{"compound": "Rb₂YBrF₄", "space_group": "No. 123", "method": "r2SCAN+rVV10", "atomic volume [A^3/atom]": 20}
{"compound": "C3O3N3Cl3", "space_group": "P1", "method": "r2SCAN+D4", "ρ [g/cm^3]": 2.00, "decomposition energy (negative if stable) [meV per atom]": 312}